{"compound": "tetragonal GeLaNi", "space_group": "I4_1md", "method": "vdW-DF-cx", "remark": "doubtful: it includes the strain energy of another functional's geometry", "formation energy from the elements [eV/atom]": -0.70}